isolated Mn(ads) on biaxially strained Au(111) (ε = −1.5%, compressive)
functional: r2SCAN+rVV10
adatom–Au bond length (shortest) at the lowest-barrier diffusion transition state: 2.53 Å
Δz from the clean surface's topmost atom, at the saddle point of the hop with the lowest activation energy: 1.91 Å
q$_{Bader}$(TS), lowest-barrier hop: 0.86 e
absolute Hirshfeld spin moment of the adatom at the saddle point of the easiest hop: 4.88 Bohr magnetons